DFT results

| crystal | case | functional | remark | thermochemical threshold energy at 0 K [eV] |
|---|---|---|---|---|
| e + SiHCl<sub>2</sub>Br → H + SiCl<sub>2</sub>Br+ + 2e (dissociative ionization, gas phase) | - | B2GP-PLYP-D3(BJ)//ωB97X-D3(BJ) | not checked against measurements | 11.48 |
| gas-phase ion-pair formation e⁻ + SiHMeCl → SiMeCl⁺ + H⁻ + e⁻ | - | r²SCAN-D4//ωB97X-D3(BJ) | not checked against measurements | 10.27 |
| the gas-phase ion-pair formation e⁻ + SiMe3 → SiMe2⁺ + CH3⁻ + e⁻ | - | ωB97M-V//ωB97X-D3(BJ) | not checked against measurements | 10.27 |
| gas-phase dissociative electron attachment e⁻ + SiF3(NHtBu) → SiF2(NHtBu) + F⁻ | - | r²SCAN-D4//ωB97X-D3(BJ) | not checked against measurements | 3.57 |
| gas-phase ion-pair formation e⁻ + GeCl2(OMe2) → GeCl2⁻ + Me2O⁺ + e⁻ | - | PBE0-D3(BJ)//ωB97X-D3(BJ) | not checked against measurements | 8.76 |
| gas-phase dissociative ionization e⁻ + ZrF4(py) → ZrF4 + pyridine⁺ + 2 e⁻ | py: pyridine | ωB97M-V//ωB97X-D3(BJ) | not checked against measurements | 10.18 |
| the gas-phase ion-pair formation e⁻ + SnI4 → SnI3⁺ + I⁻ + e⁻ | - | r²SCAN-D4//ωB97X-D3(BJ) | not checked against measurements | 6.92 |
| gas-phase reaction e + BH<sub>2</sub>(NH<sub>2</sub>) → BH(NH<sub>2</sub>) + H⁺ + 2e | - | r²SCAN-D4//ωB97X-D3(BJ) | not checked against measurements | 17.90 |
| gas-phase reaction e + SiOF<sub>2</sub> → SiOF + F⁺ + 2e | - | B2GP-PLYP-D3(BJ)//ωB97X-D3(BJ) | not checked against measurements | 23.50 |
| gas-phase dissociative electron attachment e⁻ + SbEtCl2 → SbEtCl⁻ + Cl | - | ωB97M-V//ωB97X-D3(BJ) | not checked against measurements | 2.02 |
| electron-impact dissociative attachment of TeO<sub>2</sub>F gas forming TeOF and O⁻ | - | CCSD(T)//ωB97X-D3(BJ) | not checked against measurements | 1.12 |
| gas-phase dissociative electron attachment e⁻ + 2-C4F8 → CF3CFCFCF2 + F⁻ | parent molecule: (E)-octafluoro-2-butene | r²SCAN-D4//ωB97X-D3(BJ) | not checked against measurements | 1.34 |